Computed values

aminated m-HfO2(001) (3.8 μ-NH2 and 3.8 μ-OH per nm²), MoO2Cl2 adsorbed on a full inhibitor layer of aniline (bound by aniline + NH2* → C6H6N* + NH3; 3.8 per nm²), surface cell area 1.06 nm²
functional: transition-state theory on optB88-vdW//r²SCAN+rVV10
remark: not checked against measurements; the slab has a lower form; with estimated vibrations
Arrhenius Ea for molecular desorption at 400 °C: 0.50 eV
log10 k_des (k_des in s⁻¹) for desorption of the intact molecule at 250 °C: 11.6
log10 k_des (k_des in s⁻¹) for desorption of the intact molecule at 400 °C: 12.7

clean (100)-oriented TiN surface, MoO2Cl2 adsorbed on a full inhibitor layer of benzaldehyde (bound by benzaldehyde → benzaldehyde*; 2.2 per nm²), less one molecule per cell,, surface cell area 1.78 nm²
functional: transition-state theory on optB88-vdW//r²SCAN+rVV10
remark: not checked against measurements; with estimated vibrations
Arrhenius Ea for molecular desorption at 400 °C: 4.23 eV
log10 k_des (k_des in s⁻¹) for desorption of the intact molecule at 250 °C: -21.7
log10 k_des (k_des in s⁻¹) for desorption of the intact molecule at 400 °C: -12.6
log10 k_des (k_des in s⁻¹) for desorption of the intact molecule at 550 °C: -6.8

amorphous SiO2 with 4.1×10¹⁴ OH/cm², tris(tert-butoxy)(hydroxy)silane adsorbed on a full inhibitor layer of (dimethylamino)trimethylsilane (bound by SiMe3(NMe2) + H* → SiC3H9* + C2H7N; 2.8 per nm²), less one molecule per cell,, surface cell area 1.45 nm²
functional: transition-state theory on rev-vdW-DF2//r²SCAN+rVV10
remark: not checked against measurements; one patch of a glass that a learned potential made; the slab has a lower form; with estimated vibrations
Arrhenius Ea for molecular desorption at 250 °C: 0.75 eV
log10 k_des (k_des in s⁻¹) for desorption of the intact molecule at 150 °C: 10.7
log10 k_des (k_des in s⁻¹) for desorption of the intact molecule at 250 °C: 12.4

0.50 ML O/W(110) in the (2×1) phase (3-fold hollow sites), bis(cyclopentadienyl)ruthenium adsorbed, surface cell area 1.13 nm²
functional: transition-state theory on optB88-vdW//r²SCAN+rVV10
remark: not checked against measurements
Arrhenius Ea for molecular desorption at 250 °C: 0.65 eV
log10 k_des (k_des in s⁻¹) for desorption of the intact molecule at 150 °C: 8.3
log10 k_des (k_des in s⁻¹) for desorption of the intact molecule at 250 °C: 9.8
log10 k_des (k_des in s⁻¹) for desorption of the intact molecule at 350 °C: 10.8
log10 k_des (k_des in s⁻¹) for desorption of the intact molecule at 450 °C: 11.5

bare Cu(111), dimethylbis(methylcyclopentadienyl)hafnium adsorbed on a full inhibitor layer of aniline (bound by aniline → C6H6N* + ½ H2; 5.4 per nm²), less one molecule per cell,, 1.48 nm² cell
functional: transition-state theory on optB88-vdW//r²SCAN+rVV10
remark: not checked against measurements; with estimated vibrations
Arrhenius Ea for molecular desorption at 250 °C: 0.77 eV
log10 k_des (k_des in s⁻¹) for desorption of the intact molecule at 150 °C: 9.2
log10 k_des (k_des in s⁻¹) for desorption of the intact molecule at 250 °C: 11.0
log10 k_des (k_des in s⁻¹) for desorption of the intact molecule at 350 °C: 12.2

0.50 ML O/Mo(110) in the (2×1) phase (3-fold hollow sites), bis(ethylcyclopentadienyl)ruthenium adsorbed on a full inhibitor layer of (dimethylamino)trimethylsilane (bound by SiMe3(NMe2) → SiC3H9* + C2H6N*; 1.1 per nm²), surface cell area 1.82 nm²
functional: transition-state theory on r²SCAN+rVV10
remark: not checked against measurements; with estimated vibrations
Arrhenius Ea for molecular desorption at 250 °C: 0.81 eV
log10 of the frequency factor for molecular desorption in s⁻¹ at 250 °C: 18.2
log10 k_des (k_des in s⁻¹) for desorption of the intact molecule at 150 °C: 8.6
log10 k_des (k_des in s⁻¹) for desorption of the intact molecule at 250 °C: 10.4
log10 k_des (k_des in s⁻¹) for desorption of the intact molecule at 350 °C: 11.7

bare Ru(0001) surface, RuO4 adsorbed on a full inhibitor layer of diethyl sulfide (bound by Et2S → C2H5S* + C2H5*; 2.5 per nm²), less one molecule per cell,, surface cell area 1.57 nm²
functional: transition-state theory on optB88-vdW//r²SCAN+rVV10
remark: not checked against measurements; a structure isn't fully relaxed; with estimated vibrations
Arrhenius Ea for molecular desorption at 250 °C: 4.22 eV
log10 k_des (k_des in s⁻¹) for desorption of the intact molecule at 150 °C: -32.6
log10 k_des (k_des in s⁻¹) for desorption of the intact molecule at 250 °C: -23.0
log10 k_des (k_des in s⁻¹) for desorption of the intact molecule at 350 °C: -16.5

bare W-terminated (0001) WC, (cyclopentadienyl)tris(dimethylamido)hafnium adsorbed, surface cell area 0.88 nm²
functional: transition-state theory on r²SCAN+rVV10
remark: not checked against measurements
Arrhenius Ea for molecular desorption at 250 °C: 3.51 eV
log10 of the frequency factor for molecular desorption in s⁻¹ at 250 °C: 24.3
log10 k_des (k_des in s⁻¹) for desorption of the intact molecule at 150 °C: -17.6
log10 k_des (k_des in s⁻¹) for desorption of the intact molecule at 250 °C: -9.5
log10 k_des (k_des in s⁻¹) for desorption of the intact molecule at 350 °C: -4.1
log10 k_des (k_des in s⁻¹) for desorption of the intact molecule at 450 °C: -0.2

amorphous WO3 with 4.1 OH per nm² (a model of tungsten's native oxide), carrying the product of O-H* + Mo(NtBu)2(NMe2)2 → O-Mo(NtBu)2(NMe2)* + HNMe2, H2 adsorbed, surface cell area 1.46 nm²
functional: transition-state theory on r²SCAN+rVV10
remark: not checked against measurements; one patch of a glass that a learned potential made; the precursor's own reaction is doubtful
Arrhenius Ea for molecular desorption at 250 °C: 0.01 eV
log10 of the frequency factor for molecular desorption in s⁻¹ at 250 °C: 13.2
log10 k_des (k_des in s⁻¹) for desorption of the intact molecule at 250 °C: 13.0
log10 k_des (k_des in s⁻¹) for desorption of the intact molecule at 350 °C: 13.0
log10 k_des (k_des in s⁻¹) for desorption of the intact molecule at 450 °C: 13.0

amorphous MoO3 with 4.1 × 10¹⁴ OH/cm² (model of Mo native oxide), HfCl4 adsorbed on a full inhibitor layer of bis(dimethylamino)dimethylsilane (bound by SiMe2(NMe2)2 + H* → SiC4H12N* + C2H7N; 2.0 per nm²), less one molecule per cell,, surface cell area 1.46 nm²
functional: transition-state theory on optB88-vdW//r²SCAN+rVV10
remark: not checked against measurements; one patch of a glass that a learned potential made; with estimated vibrations
Arrhenius Ea for molecular desorption at 250 °C: 1.28 eV
log10 k_des (k_des in s⁻¹) for desorption of the intact molecule at 150 °C: 2.5
log10 k_des (k_des in s⁻¹) for desorption of the intact molecule at 250 °C: 5.5
log10 k_des (k_des in s⁻¹) for desorption of the intact molecule at 350 °C: 7.4

amorphous Al2O3 with 7.2 F per nm², MoCl5 adsorbed, 1.11 nm² cell
functional: transition-state theory on HSE06-D3(BJ)//r²SCAN+rVV10
remark: not checked against measurements; includes a rearrangement of the surface; one patch of a glass that a learned potential made; the adsorbed molecule has a nearly broken bond; the slab has a lower form
Arrhenius Ea for molecular desorption at 250 °C: 1.69 eV
log10 k_des (k_des in s⁻¹) for desorption of the intact molecule at 150 °C: -2.4
log10 k_des (k_des in s⁻¹) for desorption of the intact molecule at 250 °C: 1.5
log10 k_des (k_des in s⁻¹) for desorption of the intact molecule at 350 °C: 4.1
log10 k_des (k_des in s⁻¹) for desorption of the intact molecule at 450 °C: 5.9

(0001) surface of β-Si3N4 bearing 6.0 Si-H bonds and 6.0 NH groups per square nanometer, tricarbonyl(trimethylenemethane)ruthenium adsorbed, surface cell area 1.50 nm²
functional: transition-state theory on HSE06-D3(BJ)//r²SCAN+rVV10
remark: not checked against measurements
Arrhenius Ea for molecular desorption at 250 °C: 0.52 eV
log10 k_des (k_des in s⁻¹) for desorption of the intact molecule at 150 °C: 10.8
log10 k_des (k_des in s⁻¹) for desorption of the intact molecule at 250 °C: 12.0
log10 k_des (k_des in s⁻¹) for desorption of the intact molecule at 350 °C: 12.8